NbN (niobium nitride) [#187], vacancy-mediated antimony diffusion, on N's site, paired with a vacancy of N by DFT-r2SCAN (remark: a structure wasn't relaxed in its final electronic state) -> Bader charge on Sb in the most stable configuration -0.72 e, local magnetic moment on Sb in the most stable configuration 0 μB, ΔV$_{rel}$ (ground state) 22.3 Å³, d$_{min}$(Sb-Nb) in the lowest-energy configuration 2.45 Å, d$_{min}$(Sb-N) in the lowest-energy configuration 3.02 Å
Se-site Mg in free-standing 2H-WSe$_{2}$ single layer by rev-vdW-DF2 -> thermodynamically stable charge state with the Fermi level at mid-gap 0.00 e
CH$_{3}$N(CH$_{2}$)NH* → CH$_{3}$N(CH)NH* + H* on Pt(111) by rev-vdW-DF2 -> breaking C-H bond distance at the TS 1.52 Å, abs(ν$_{imag}$) at the TS, rigid slab 719 cm-1, q$_{ads}$(TS), net Bader charge 0.13 e, ZPE correction to the forward barrier -0.17 eV
fivefold site on the (100) surface of ScF$_{3}$, ligand transfer F* + SiCl4 → Cl* + SiFCl3, which hands Cl to a top Sc atom (originally bonded to 5 F), 1.62 nm² cell by HSE06-D3(BJ)//r2SCAN+rVV10 (remark: r2SCAN+rVV10 missed its lab check on barriers) -> reaction barrier with respect to the adsorbed reactant 0.36 eV, TS energy relative to separated reactants -0.32 eV, backward barrier from the adsorbed product state 0.46 eV
InMe3 adsorbed on bare tetragonal W2N(001), of the β-Mo2N type, coverage 0.68 per nm², reacted: split into InCH3 (on W) and 2 × CH3 (on W), 2 In-C bonds opened by rev-vdW-DF2 (remark: the surface is metastable, as it has a lower form) -> shortest bond from adsorbate C to surface W 2.18 Å
ordered AlSb$_{0.5}$As$_{0.5}$ [#115], Sn$_{Sb}$ center, an ordered alloy by r2SCAN+rVV10 with HSE06 band edges (remark: this method missed its lab check) -> max. stable charge state q 1 e, minimum stable charge q$_{min}$ -1 e
O vacancy occupied by a single H atom in amorphous In-Ga-Sn-O (In:Ga:Sn = 4:1:1), Fermi level at the conduction band minimum, against ½O2 and ½H2 by DD-PBE0 (remark: a learned potential made the glass; not checked against measurements; some of its traps are shallow in r2SCAN, and may ionise in a larger cell; at some sites another trap is over 1 eV lower) -> SD of E$_{form}$ over sites (charge state -1) 0.56 eV
bare Al(111), surface Al atom (bonded to 8 Al, and to C of the adsorbate; 0.1 Å below the adsorbate-free surface's top heavy atom; one of 3 alike) beside reacted hexafluorobutadiene (split into 2 × F (on Al) and C4F4 (on Al)), coverage 0.91 per nm² by r2SCAN on r2SCAN+rVV10 geometries (remark: other products may be lower) -> atoms-in-molecules (AIM) charge on Al in the ground state 0.62 e, QTAIM charge of Al in the presence of the core hole, including the hole's charge -0.78 e, difference between the highest and lowest initial-state Al 2p3/2 shifts of like atoms 0.09 eV
reaction Rh(C2H4)2(acac)* → Rh(CH3C(O)CHC(CH2)O)(C2H4)2* + H* on Rh(111) precovered with 5.7 NH per nm², 1.57 nm² cell, acac: acetylacetonate by rev-vdW-DF2 (remark: this method missed its lab check on clean surfaces' barriers; the barrier may be far too high, as the path may not begin at the reactant's lowest pose; it binds differently on the clean surface) -> change in transition-state energy from the clean surface, with both energies relative to the gas 2.03 eV
vitreous TiO$_{2}$, reaction Ti-O + HBr → Ti-Br + H-O of one molecule with one Ti-O bond, at one 1.92 Å bond picked for a low transition state, with the attacked Ti bonded to 5 O, and the leaving O to 3 Ti at angles of 101° and 131° to the bond by PBE0-D3(BJ) on r2SCAN+rVV10 geometries (remark: a learned potential made the glass) -> calculated zone-centre energy gap of the cell prior to the molecule's arrival 4.97 eV
F-Si(100)(2×1) with one Si-F bond on each dimer atom, one impact of a neutral 25 eV Xe atom, incident along the normal, on a line that passes 1.31 Å from Si 2.5 Å below the top and 0.63 Å from Si 3.9 Å below the top, slab at 0 K, depths below the host's highest atom, negative above it by r2SCAN molecular dynamics (remark: one trajectory, not a mean) -> instantaneous separation r between the projectile and its nearest neighbour at 67.5 fs 2.96 Å, instantaneous separation r between the projectile and its nearest neighbour at 79.6 fs 2.67 Å, instantaneous separation r between the projectile and its nearest neighbour at 96.1 fs 2.29 Å, instantaneous separation r between the projectile and its nearest neighbour at 135.1 fs 2.42 Å, instantaneous separation r between the projectile and its nearest neighbour at 297.1 fs 2.59 Å, instantaneous separation r between the projectile and its nearest neighbour at 507.1 fs 2.85 Å
ordered Hf$_{0.5}$Zr$_{0.5}$O$_{2}$ [#7], Si$_{Hf}$–Si$_{Hf}$, polar orthorhombic phase, Hf and Zr in alternate (001) planes, charge +1, spin 1/2, about C1 symmetry, nucleus: Zr with 7 O at 2.05 to 2.66 Å, 2.66 Å from the atom with the most spin by DD-PBE0 on HSE06 geometries (remark: a lower, rearranged state exists) -> quadrupolar coupling constant of ⁹¹Zr -58.3 MHz, spin-up minus spin-down electron count in the atom's Voronoi cell -0.003 electrons